First-principles data

crystal	symmetry	method	mean atomic volume [Å³/atom]
Be₄CdSe₅	P3m1	GFN1-xTB (tight binding)	19
CuIrTiW	Pm	DFT (r2SCAN)	14
AsB₄BiPSb	Pm	PET-MAD-S 1.6 (machine-learned potential)	16
Cl₂IRb	P6₃/mmc	DFT (r2SCAN)	47